{"compound": "KNa(IO3)2", "space_group": "P21, #4", "method": "DFT (r2SCAN)", "largest coupling of a longitudinal thickness vibration [%]": 2.8, "largest longitudinal piezoelectric stress coefficient [C/m²]": 0.26, "largest transverse coefficient e31,f of a clamped film [C/m²]": 0.42, "largest harvesting figure e31,f²/ε [GPa]": 1.8, "hydrostatic piezoelectric coefficient [pC/N]": 4.1, "least principal strain coefficient in a field along the polar axis [pC/N]": -3.1}